Relaxed structures from a DFT study of Ta on Si's site at the Si core of the Frank partial of vacancy type in SiC (P63mc)

They can include metastable forms and reference structures, such as a clean host or a free molecule. Learned potentials proposed many of the starting structures, and made any amorphous part.

The defect in the dipole's cell (C360Si359Ta, net moment 1 μB), relaxed in r2SCAN:
720
Lattice="15.9459 -19.0004 0.0069 16.0182 19.0004 0.1043 0 0 12.3107" pbc="T T T"
Si 19.473 -8.433 0.046
C 14.195 -6.489 0.047
C 21.252 -8.994 0.051
Si 24.797 -8.037 0.067
C 19.48 -6.545 0.064
Si 15.981 -5.929 0.062
Si 21.233 -5.864 0.067
C 16.03 -4.059 0.092
C 21.249 -3.999 0.081
C 10.709 -3.709 0.063
Si 17.793 -3.436 0.093
Si 12.548 -3.337 0.094
C 17.869 -1.563 0.12
Si 16.128 -0.933 0.136
Si 21.337 -0.907 0.106
C 8.986 2.864 0.116
C 14.286 3.411 0.147
C 19.475 3.426 0.122
Si 10.73 3.746 0.146
Si 21.23 3.996 0.108
Si 16.024 4.058 0.131
C 10.687 5.606 0.111
Si 7.118 5.748 0.065
C 16.006 5.932 0.11
C 21.269 5.856 0.092
Si 12.455 6.376 0.111
Si 17.767 6.573 0.101
C 7.127 7.656 0.064
C 12.467 8.255 0.093
C 17.767 8.465 0.085
Si 10.659 8.683 0.085
Si 15.991 9.079 0.087
C 10.662 10.566 0.068
C 12.69 -1.511 0.171
Si 10.979 -0.87 0.225
C 16.111 0.931 0.154
C 21.226 0.918 0.182
Si 14.379 1.551 0.183
Si 19.505 1.555 0.152
C 11.04 0.919 0.281
Si 9.221 1.023 0.391
Si 6.356 0.23 1.224
C 7.999 -3.319 1.407
Si 4.46 -2.306 1.425
C 4.495 -0.357 1.352
Si 0.795 0.324 1.444
C 25.289 0.407 1.355
C 16.786 -16.753 1.483
C 18.619 -14.199 1.525
C 13.232 -14.042 1.513
Si 15.032 -13.489 1.522
Si 20.407 -13.517 1.549
C 15.041 -11.571 1.546
C 9.728 -11.109 1.526
Si 13.283 -10.827 1.541
C 7.945 -8.391 1.506
Si 11.513 -8.15 1.542
C 6.166 -5.676 1.48
Si 7.971 -5.226 1.465
C 2.631 -2.902 1.455
Si 24.224 -1.128 1.504
Si 27.213 0.53 1.536
C 6.349 2.286 1.481
Si 2.667 2.878 1.477
C 20.402 -11.586 1.575
Si 18.608 -10.994 1.563
C 18.599 -9.094 1.58
C 13.265 -8.934 1.557
C 23.924 -8.744 1.603
Si 16.83 -8.456 1.576
Si 22.118 -8.302 1.595
C 16.844 -6.566 1.598
C 22.117 -6.432 1.606
C 11.519 -6.267 1.557
Si 18.61 -5.934 1.606
Si 13.339 -5.833 1.588
Si 23.862 -5.703 1.606
C 18.647 -4.061 1.628
C 13.397 -3.983 1.629
C 23.839 -3.876 1.606
Si 15.181 -3.417 1.636
Si 20.395 -3.399 1.625
Si 9.817 -3.012 1.605
Si 25.504 -2.984 1.596
C 29.114 -2.934 1.59
C 20.488 -1.541 1.649
C 30.9 -0.307 1.568
C 27.368 2.513 1.59
Si 29.193 3.024 1.596
Si 8.037 3.308 1.63
C 22.061 3.37 1.645
Si 23.849 3.774 1.586
C 8.028 5.219 1.616
C 23.926 5.629 1.606
C 18.635 5.935 1.642
Si 25.746 5.99 1.614
Si 9.776 6.098 1.642
Si 15.123 6.537 1.647
Si 20.411 6.509 1.632
C 9.796 7.983 1.626
Si 7.981 8.376 1.605
C 15.122 8.424 1.629
C 20.416 8.391 1.62
Si 23.992 8.718 1.617
Si 13.328 8.942 1.628
Si 18.654 9.077 1.622
C 13.319 10.842 1.611
C 18.642 10.976 1.608
Si 11.511 11.299 1.606
Si 22.202 11.413 1.605
Si 16.859 11.633 1.607
C 11.497 13.216 1.598
C 16.843 13.555 1.592
Si 13.221 14.087 1.594
Si 18.641 14.173 1.583
Si 14.978 16.754 1.575
C 15.275 -1.553 1.676
Si 13.547 -0.915 1.707
Si 18.722 -0.931 1.661
C 13.562 0.927 1.736
C 18.66 0.931 1.684
Si 22.094 1.51 1.734
Si 16.934 1.564 1.691
C 11.675 3.322 1.696
C 16.882 3.441 1.672
Si 13.405 3.991 1.683
Si 18.628 4.06 1.66
C 13.369 5.843 1.654
C 9.949 -1.18 1.794
Si 11.823 1.507 1.794
C 8.763 -0.07 2.04
C 7.283 -0.561 2.609
Si 7.182 -2.512 2.902
Si 3.57 0.305 2.926
C 14.045 -16.693 3.027
Si 15.879 -16.098 3.028
Si 8.846 -7.852 3.044
C 8.833 -5.952 3.022
Si 5.314 -4.949 3.012
C 5.347 -3.004 2.973
C 1.724 -0.325 2.969
C 3.589 2.238 3.006
Si 5.406 2.909 3.029
C 15.915 -14.173 3.056
Si 17.715 -13.555 3.067
Si 12.379 -13.308 3.057
C 17.718 -11.636 3.095
C 12.379 -11.393 3.076
Si 15.942 -10.969 3.09
Si 21.264 -10.883 3.121
Si 10.634 -10.575 3.067
C 15.936 -9.074 3.108
C 21.253 -8.993 3.128
C 10.599 -8.683 3.074
Si 14.178 -8.367 3.101
Si 19.475 -8.43 3.124
Si 24.797 -8.037 3.143
C 14.196 -6.489 3.124
C 19.484 -6.539 3.142
C 24.799 -6.163 3.142
Si 15.981 -5.929 3.139
Si 21.24 -5.855 3.146
Si 10.661 -5.573 3.095
Si 26.522 -5.268 3.142
C 10.709 -3.709 3.14
Si 23.002 -3.288 3.146
C 26.493 -3.33 3.139
Si 28.166 -2.334 3.127
C 23.199 -1.323 3.14
C 28.062 -0.272 3.104
Si 29.972 0.356 3.109
Ta 24.447 1.093 3.08
C 24.665 3.099 3.142
Si 26.553 3.299 3.141
C 5.384 4.872 3.081
Si 7.117 5.748 3.143
C 7.127 7.656 3.142
C 10.662 10.566 3.146
C 21.304 10.844 3.146
C 15.974 10.982 3.149
Si 14.175 11.552 3.147
Si 19.539 11.585 3.144
C 14.15 13.494 3.134
C 19.53 13.506 3.125
Si 15.932 14.187 3.129
C 15.908 16.116 3.113
Si 17.732 16.75 3.097
C 16.031 -4.058 3.17
C 21.263 -3.978 3.161
Si 17.794 -3.435 3.172
Si 12.548 -3.336 3.172
C 17.87 -1.562 3.199
C 12.69 -1.511 3.249
Si 16.128 -0.932 3.215
Si 21.335 -0.891 3.189
C 16.112 0.932 3.239
C 21.186 0.925 3.249
Si 19.48 1.56 3.229
C 8.986 2.864 3.194
C 14.286 3.411 3.226
C 19.471 3.429 3.202
Si 10.73 3.746 3.224
Si 21.231 3.989 3.192
Si 16.024 4.058 3.211
C 26.593 5.225 3.154
C 10.687 5.606 3.188
C 16.006 5.932 3.189
C 21.269 5.85 3.174
Si 23.071 6.318 3.154
Si 12.456 6.376 3.189
Si 17.767 6.573 3.181
C 23.076 8.196 3.154
C 12.466 8.255 3.171
C 17.767 8.465 3.164
Si 10.659 8.683 3.163
Si 21.32 8.953 3.157
Si 15.991 9.079 3.165
Si 10.979 -0.87 3.302
Si 14.379 1.551 3.265
C 11.04 0.919 3.36
Si 9.221 1.023 3.469
Si 6.356 0.23 4.302
C 4.495 -0.357 4.429
Si 7.97 -5.226 4.542
C 7.999 -3.319 4.485
C 2.631 -2.902 4.532
Si 4.459 -2.306 4.502
Si 0.797 0.324 4.52
C 16.787 -16.753 4.56
C 18.619 -14.199 4.602
C 13.235 -14.041 4.592
Si 15.033 -13.488 4.599
Si 20.407 -13.517 4.627
C 15.042 -11.57 4.623
C 9.729 -11.107 4.603
Si 18.608 -10.994 4.64
Si 13.284 -10.826 4.618
C 13.265 -8.933 4.633
C 7.945 -8.39 4.583
Si 11.513 -8.15 4.618
C 11.519 -6.267 4.634
C 6.165 -5.676 4.558
C 30.904 -0.307 4.645
C 6.349 2.286 4.558
Si 2.668 2.879 4.554
C 20.402 -11.586 4.652
C 18.599 -9.093 4.656
C 23.924 -8.744 4.68
Si 16.83 -8.455 4.653
Si 22.118 -8.302 4.672
C 16.845 -6.566 4.675
C 22.117 -6.432 4.683
Si 18.61 -5.933 4.684
Si 13.339 -5.833 4.665
Si 23.862 -5.704 4.68
C 18.648 -4.06 4.705
C 13.397 -3.983 4.706
C 23.841 -3.877 4.683
Si 15.181 -3.417 4.714
Si 20.397 -3.398 4.707
Si 9.817 -3.012 4.683
Si 25.506 -2.988 4.686
C 29.116 -2.935 4.667
C 20.493 -1.539 4.729
Si 24.237 -1.126 4.746
Si 18.727 -0.931 4.74
Si 27.245 0.515 4.676
C 27.376 2.51 4.678
Si 29.197 3.025 4.678
Si 8.037 3.308 4.707
C 22.074 3.364 4.734
Si 23.857 3.787 4.705
Si 18.631 4.059 4.743
C 8.028 5.219 4.694
C 23.928 5.637 4.695
C 13.368 5.843 4.732
C 18.636 5.934 4.722
Si 25.748 5.993 4.698
Si 9.775 6.098 4.72
Si 15.123 6.537 4.725
Si 20.412 6.507 4.714
C 9.796 7.983 4.704
Si 7.981 8.376 4.683
C 15.122 8.424 4.707
C 20.416 8.39 4.698
Si 23.992 8.718 4.694
Si 13.328 8.942 4.706
Si 18.654 9.077 4.7
C 13.319 10.843 4.689
C 18.642 10.976 4.685
Si 11.511 11.3 4.684
Si 22.202 11.413 4.682
Si 16.859 11.633 4.685
C 11.497 13.217 4.675
C 16.843 13.555 4.669
Si 13.221 14.087 4.671
Si 18.641 14.173 4.661
Si 14.979 16.754 4.652
C 15.275 -1.553 4.754
Si 13.547 -0.915 4.785
C 25.357 0.368 4.771
C 13.562 0.927 4.816
C 18.671 0.931 4.775
Si 22.148 1.503 4.764
Si 16.941 1.564 4.777
C 11.675 3.322 4.774
C 16.885 3.441 4.752
Si 13.405 3.991 4.762
C 9.949 -1.18 4.871
Si 11.824 1.507 4.873
C 8.763 -0.07 5.118
C 7.283 -0.561 5.687
Si 7.182 -2.511 5.979
C 1.725 -0.325 6.047
Si 3.57 0.306 6.003
C 14.052 -16.692 6.107
Si 15.881 -16.096 6.106
C 15.917 -14.171 6.134
Si 17.715 -13.554 6.145
Si 12.383 -13.299 6.136
Si 10.636 -10.572 6.144
Si 8.846 -7.851 6.122
C 8.832 -5.952 6.099
Si 5.314 -4.948 6.089
C 5.347 -3.004 6.051
C 3.589 2.238 6.084
Si 5.406 2.909 6.106
C 17.718 -11.635 6.172
C 12.384 -11.386 6.154
Si 15.943 -10.969 6.167
Si 21.265 -10.883 6.199
C 15.936 -9.073 6.185
C 21.252 -8.994 6.206
C 10.6 -8.68 6.151
Si 14.178 -8.367 6.178
Si 19.473 -8.433 6.202
Si 24.798 -8.037 6.22
C 14.196 -6.489 6.201
C 19.481 -6.545 6.22
C 24.8 -6.163 6.218
Si 15.981 -5.929 6.217
Si 21.234 -5.864 6.225
Si 10.661 -5.573 6.172
Si 26.525 -5.267 6.223
C 16.031 -4.059 6.247
C 21.252 -3.998 6.24
C 10.709 -3.709 6.218
Si 17.794 -3.435 6.249
Si 12.548 -3.337 6.249
Si 22.987 -3.318 6.234
C 26.502 -3.336 6.222
Si 28.176 -2.335 6.209
C 23.146 -1.424 6.241
C 28.116 -0.276 6.199
Si 29.989 0.353 6.195
Si 24.51 1.246 6.211
C 24.702 3.085 6.222
Si 26.549 3.32 6.223
C 5.384 4.873 6.158
C 26.603 5.243 6.232
Si 7.117 5.748 6.22
Si 23.071 6.328 6.235
C 7.127 7.656 6.219
C 23.075 8.203 6.232
C 12.466 8.255 6.249
C 17.767 8.465 6.242
Si 10.659 8.683 6.241
Si 21.32 8.955 6.235
Si 15.991 9.079 6.243
C 10.662 10.566 6.224
C 21.304 10.846 6.223
C 15.974 10.982 6.227
Si 14.175 11.552 6.225
Si 19.539 11.586 6.221
C 14.15 13.494 6.212
C 19.53 13.506 6.203
Si 15.932 14.187 6.206
C 15.908 16.116 6.191
Si 17.733 16.75 6.174
C 17.872 -1.563 6.277
C 12.689 -1.511 6.327
Si 16.13 -0.934 6.293
Si 21.352 -0.903 6.273
C 16.115 0.93 6.32
C 21.278 0.923 6.323
Si 14.382 1.551 6.344
Si 19.538 1.552 6.305
C 8.986 2.864 6.271
C 14.287 3.411 6.304
C 19.484 3.423 6.281
Si 10.73 3.746 6.302
Si 21.241 3.985 6.276
Si 16.026 4.058 6.29
C 10.686 5.606 6.266
C 21.273 5.85 6.254
C 16.006 5.932 6.267
Si 12.455 6.376 6.267
Si 17.767 6.572 6.259
Si 10.978 -0.87 6.38
C 11.039 0.918 6.438
Si 9.22 1.023 6.547
Si 6.356 0.23 7.379
C 4.495 -0.357 7.507
C 16.789 -16.752 7.639
C 6.165 -5.675 7.635
Si 7.97 -5.225 7.62
C 7.999 -3.319 7.563
C 2.631 -2.902 7.61
Si 4.46 -2.306 7.58
Si 0.801 0.324 7.601
C 6.349 2.286 7.636
Si 2.668 2.879 7.632
C 18.62 -14.199 7.68
C 13.238 -14.036 7.67
Si 15.035 -13.487 7.677
Si 20.408 -13.517 7.705
C 15.044 -11.569 7.701
C 20.402 -11.586 7.729
C 9.731 -11.099 7.681
Si 18.608 -10.995 7.718
Si 13.287 -10.823 7.696
C 18.598 -9.095 7.734
C 13.266 -8.931 7.711
Si 16.829 -8.456 7.731
C 7.945 -8.387 7.661
Si 22.118 -8.304 7.75
Si 11.513 -8.149 7.696
C 11.519 -6.267 7.711
Si 13.338 -5.833 7.743
C 29.12 -2.937 7.748
C 30.915 -0.307 7.728
C 25.338 0.44 7.704
Si 27.231 0.521 7.728
C 16.843 13.555 7.747
Si 18.641 14.173 7.739
Si 14.982 16.754 7.731
C 23.925 -8.745 7.757
C 16.844 -6.567 7.753
C 22.118 -6.436 7.761
Si 18.609 -5.935 7.761
Si 23.867 -5.711 7.761
C 18.646 -4.062 7.783
C 13.397 -3.984 7.784
C 23.848 -3.893 7.763
Si 15.181 -3.418 7.791
Si 20.395 -3.4 7.784
Si 9.817 -3.012 7.76
Si 25.498 -2.972 7.76
C 15.274 -1.554 7.83
C 20.489 -1.539 7.807
Si 24.236 -1.09 7.759
Si 18.73 -0.933 7.817
C 18.697 0.93 7.845
Si 16.957 1.563 7.85
C 27.38 2.521 7.752
Si 29.197 3.028 7.755
Si 8.037 3.308 7.785
C 16.89 3.44 7.829
C 22.095 3.356 7.81
Si 23.877 3.802 7.766
Si 13.405 3.991 7.838
Si 18.637 4.055 7.819
C 8.028 5.219 7.771
C 23.933 5.649 7.766
C 13.368 5.842 7.809
C 18.637 5.932 7.799
Si 25.754 6.003 7.774
Si 9.776 6.098 7.797
Si 15.122 6.537 7.803
Si 20.413 6.507 7.79
C 9.796 7.983 7.782
Si 7.982 8.376 7.76
C 15.122 8.424 7.785
C 20.416 8.391 7.776
Si 23.993 8.722 7.772
Si 13.328 8.942 7.784
Si 18.654 9.077 7.777
C 13.319 10.842 7.767
C 18.642 10.976 7.763
Si 11.511 11.299 7.762
Si 22.202 11.415 7.76
Si 16.859 11.633 7.762
C 11.498 13.215 7.754
Si 13.222 14.086 7.75
C 9.948 -1.18 7.949
Si 13.547 -0.915 7.862
C 13.561 0.926 7.892
Si 22.21 1.498 7.886
C 11.674 3.322 7.852
Si 11.823 1.507 7.95
C 8.762 -0.07 8.195
C 7.282 -0.561 8.765
C 5.347 -3.004 9.128
Si 7.182 -2.511 9.057
C 1.727 -0.325 9.127
Si 3.571 0.306 9.082
Si 24.502 1.267 9.143
C 14.05 -16.692 9.184
Si 15.88 -16.097 9.184
C 15.917 -14.171 9.212
Si 17.715 -13.555 9.223
Si 12.384 -13.297 9.212
C 12.385 -11.384 9.232
Si 15.943 -10.969 9.245
Si 10.637 -10.57 9.222
C 10.6 -8.679 9.23
Si 8.847 -7.851 9.2
C 8.832 -5.951 9.177
Si 5.314 -4.948 9.167
C 3.589 2.238 9.162
Si 5.406 2.909 9.184
C 5.384 4.873 9.236
C 17.718 -11.636 9.25
Si 21.265 -10.884 9.277
C 15.936 -9.073 9.264
C 21.252 -8.995 9.284
Si 14.177 -8.367 9.257
Si 19.473 -8.433 9.279
Si 24.799 -8.04 9.299
C 14.195 -6.489 9.28
C 19.481 -6.545 9.298
C 24.802 -6.17 9.298
Si 15.981 -5.93 9.295
Si 21.235 -5.864 9.301
Si 10.661 -5.573 9.25
Si 26.524 -5.265 9.299
C 16.029 -4.06 9.324
C 21.253 -3.998 9.316
C 10.709 -3.709 9.296
Si 17.792 -3.436 9.326
Si 12.548 -3.337 9.327
Si 22.991 -3.316 9.3
C 26.498 -3.334 9.297
Si 28.171 -2.333 9.284
C 23.155 -1.423 9.292
Si 21.356 -0.905 9.348
C 28.099 -0.274 9.264
Si 29.98 0.353 9.269
C 8.986 2.864 9.349
C 24.703 3.1 9.288
Si 26.548 3.325 9.295
Si 21.248 3.982 9.346
C 26.605 5.248 9.308
C 10.686 5.606 9.344
Si 7.118 5.748 9.298
C 21.274 5.848 9.328
C 16.006 5.931 9.343
Si 23.072 6.33 9.308
Si 12.455 6.376 9.344
Si 17.767 6.572 9.334
C 7.127 7.656 9.297
C 23.075 8.205 9.309
C 12.467 8.254 9.326
C 17.766 8.465 9.319
Si 10.659 8.682 9.318
Si 21.32 8.956 9.311
Si 15.991 9.078 9.32
C 10.663 10.563 9.301
C 21.304 10.847 9.301
C 15.975 10.982 9.305
Si 14.176 11.552 9.303
Si 19.539 11.586 9.299
C 14.15 13.493 9.29
C 19.53 13.507 9.281
Si 15.932 14.187 9.285
C 15.91 16.115 9.27
Si 17.733 16.75 9.253
C 17.868 -1.564 9.351
C 12.689 -1.512 9.404
Si 16.128 -0.934 9.368
C 16.118 0.93 9.389
C 21.281 0.922 9.419
Si 14.383 1.551 9.417
Si 19.542 1.551 9.388
C 14.287 3.411 9.38
C 19.488 3.422 9.357
Si 10.73 3.746 9.379
Si 16.026 4.058 9.365
Si 10.979 -0.87 9.457
C 11.039 0.918 9.514
Si 9.22 1.023 9.624
Si 6.356 0.23 10.458
C 7.999 -3.319 10.64
C 4.495 -0.357 10.586
C 16.788 -16.753 10.716
C 13.236 -14.038 10.747
C 7.945 -8.388 10.739
C 6.165 -5.675 10.713
Si 7.971 -5.225 10.698
C 2.631 -2.902 10.688
Si 4.46 -2.306 10.658
Si 0.799 0.323 10.677
C 25.287 0.454 10.69
C 6.349 2.286 10.714
Si 2.668 2.879 10.71
C 18.619 -14.199 10.758
Si 15.033 -13.488 10.755
Si 20.407 -13.517 10.782
C 15.043 -11.57 10.779
C 20.402 -11.587 10.808
C 9.731 -11.1 10.758
Si 18.608 -10.995 10.796
Si 13.286 -10.823 10.774
C 18.598 -9.095 10.812
C 13.265 -8.932 10.79
C 23.925 -8.745 10.836
Si 16.829 -8.456 10.809
Si 22.118 -8.304 10.827
Si 11.513 -8.149 10.775
C 16.843 -6.567 10.831
C 22.118 -6.436 10.839
C 11.519 -6.267 10.79
Si 18.608 -5.936 10.838
Si 13.338 -5.833 10.821
Si 23.866 -5.711 10.836
C 23.846 -3.893 10.837
Si 9.817 -3.012 10.838
Si 25.497 -2.973 10.836
C 29.118 -2.936 10.823
Si 24.229 -1.095 10.801
C 30.909 -0.307 10.803
Si 27.201 0.526 10.777
C 27.372 2.519 10.827
Si 29.192 3.026 10.83
Si 23.873 3.8 10.831
C 8.028 5.219 10.849
C 23.931 5.647 10.84
Si 25.752 6.001 10.848
Si 7.982 8.376 10.839
Si 23.993 8.721 10.849
C 13.319 10.841 10.844
C 18.642 10.976 10.841
Si 11.511 11.298 10.839
Si 22.202 11.414 10.838
Si 16.859 11.633 10.84
C 11.498 13.214 10.83
C 16.843 13.555 10.825
Si 13.221 14.086 10.827
Si 18.641 14.173 10.817
Si 14.98 16.753 10.808
C 18.644 -4.063 10.86
C 13.397 -3.984 10.862
Si 15.181 -3.418 10.868
Si 20.392 -3.402 10.857
C 15.274 -1.554 10.908
C 20.482 -1.543 10.878
Si 13.547 -0.915 10.939
Si 18.724 -0.933 10.89
C 18.681 0.929 10.917
Si 16.947 1.564 10.923
Si 8.037 3.308 10.863
C 11.674 3.322 10.929
C 16.886 3.44 10.904
C 22.086 3.362 10.891
Si 13.405 3.991 10.915
Si 18.632 4.057 10.891
C 13.368 5.842 10.887
C 18.636 5.934 10.874
Si 9.776 6.098 10.875
Si 15.122 6.537 10.879
Si 20.411 6.509 10.863
C 9.796 7.982 10.86
C 15.122 8.424 10.862
C 20.416 8.392 10.851
Si 13.328 8.941 10.861
Si 18.654 9.078 10.854
C 9.949 -1.18 11.027
C 13.561 0.927 10.967
Si 11.823 1.507 11.027
Si 22.163 1.508 11.004
C 8.763 -0.07 11.273
C 7.283 -0.561 11.843
Si 7.182 -2.512 12.135
Si 24.446 1.265 12.143
Si 5.314 -4.948 12.245
C 5.347 -3.004 12.206
C 1.724 -0.325 12.204
Si 3.57 0.305 12.16
C 3.589 2.238 12.239
C 14.046 -16.693 12.26
Si 15.878 -16.098 12.261
C 15.915 -14.172 12.289
Si 17.714 -13.555 12.3
Si 12.38 -13.301 12.288
C 17.718 -11.636 12.328
C 12.383 -11.387 12.309
Si 15.942 -10.969 12.323
Si 10.635 -10.574 12.301
C 15.936 -9.074 12.342
C 10.599 -8.681 12.308
Si 14.177 -8.367 12.335
Si 8.846 -7.852 12.278
C 8.833 -5.952 12.255
Si 10.661 -5.573 12.328
C 23.132 -1.425 12.343
C 28.081 -0.274 12.327
Si 29.975 0.354 12.34
Si 5.406 2.909 12.262
C 5.384 4.872 12.314
C 15.908 16.116 12.347
Si 17.732 16.75 12.331
Si 21.265 -10.883 12.355
C 24.799 -6.164 12.379
Si 26.524 -5.268 12.374
Si 22.983 -3.318 12.366
C 26.499 -3.339 12.37
Si 28.167 -2.335 12.358
C 24.692 3.086 12.355
Si 26.537 3.318 12.366
C 26.6 5.24 12.385
Si 23.07 6.325 12.384
C 23.076 8.201 12.387
Si 21.32 8.954 12.389
C 21.304 10.846 12.378
C 15.974 10.982 12.382
Si 14.175 11.552 12.38
Si 19.539 11.586 12.376
C 14.149 13.493 12.368
C 19.53 13.506 12.359
Si 15.932 14.187 12.362
